Computed values

In1 O1 Sc3 [Pm$\bar{3}$m] / LDA / net moment: 0.00 μB per atom
Al1 Li1 S4 Si1 [P222] / r²SCAN / net moment: 0.00 μB per atom
Ba1 K1 [P$\bar{3}$m1] / r²SCAN / net moment: 0.04 μB per atom
La1 Pt3 [Pm$\bar{3}$m] / r2SCAN+rVV10 / net moment: 0.00 μB per atom
Ga1 Ge1 Sr1 [P$\bar{6}$m2] / r²SCAN / net moment: 0.00 μB per atom
Cr1 Li3 O4 [P2/c] / r2SCAN+U / net moment: 0.12 μB per atom
Ag3O4 [P21/c] / r²SCAN (remark: the magnetic order is undecided) / net moment: 0.09 μB per atom
Pd2 Y1 [I4/mmm] / r²SCAN / net moment: 0.00 μB per atom
I2 N2 Te2 Zr3 [C2/m] / r2SCAN+rVV10 / net moment: 0.00 μB per atom
Br1 O1 Sb1 [P2$_{1}$] / r2SCAN+D4 / net moment: 0.00 μB per atom
Ge1 N4 Sn1 Zn2 [Pc] / r²SCAN / net moment: 0.00 μB per atom
pyrite-type MgSe2 [Pa-3] / r²SCAN / net moment: 0.00 μB per atom